DFT (PBEsol) run on LaSH [P-6m2, no. 187] finished: elastic stiffness constant C13 = 36.80 GPa, elastic stiffness constant C33 = 168.3 GPa, elastic stiffness constant C44 = 47.49 GPa, Poisson's ratio ν_H in the Hill approximation = 0.240, isotropic aggregate V_P = 5.431 km s⁻¹, S-wave velocity of the polycrystalline material = 3.176 km s⁻¹
DFT (r2SCAN) run on Zr2Cu4Se3S3 [Cm, no. 8], -4.5% isotropic strain within the (001) plane (remark: without LO-TO splitting) finished: maximum zone-center phonon frequency (no LO-TO splitting) = 360 1/cm
HSE06+D3 run on AlGaSe2 [P-6m2, no. 187] (remark: without LO-TO splitting) finished: maximum zone-center phonon frequency (no LO-TO splitting) = 466 1/cm
MACE-MPA-0 (machine-learned potential) run on Si5C2Ge3 [R3m, no. 160], under 4 GPa pressure (remark: doubtful: it relaxed to a cell whose proportions differ from the given one's by over 8%; without LO-TO splitting) finished: maximum zone-center phonon frequency (no LO-TO splitting) = 691 1/cm
DFT (PBEsol) run on Mo2SiGe3 [C2, no. 5] finished: isotropic aggregate V_P = 6.027 km s⁻¹, S-wave velocity of the polycrystalline material = 3.288 km s⁻¹, θ_D^el = 448.0 K
rVV10 run on TiSn2S2Se4 [P-3m1, no. 164], +1.5% isotropic strain within the (0001) plane (remark: doubtful: the gap is so narrow that the bands may be crossed or inverted) finished: theoretical energy gap = 0.1 eV
DFT-LDA run on As2SSe2 [R-3m, no. 166], -1.5% isotropic strain within the (0001) plane finished: theoretical E_g^dir = 0.395 eV
r2SCAN+D3(BJ) run on Ca2Al2S2Se3 [P-3m1] finished: lowest zone-center optical phonon frequency (negative if imaginary) = 40.48 1/cm